Calculated properties

At the MS2 level, an ultrathin sheet of Ga8Se5TeS2 shows a computed Eg of 2.10 eV. According to DFT (PBE), SnHf2TiO8 (tin hafnium titanium oxide) (P3m1, #156) has a computed Eg of 3.81 eV. According to PW91, Ag3Cu3In2 (Pmm2) has a computed Eg of 0.00 eV. At the DFT (PBE) level, the (010) facet of Al6As4SbP (Cm, #8) (film 12.3 angstroms in thickness) shows a computed Eg of 0.89 eV.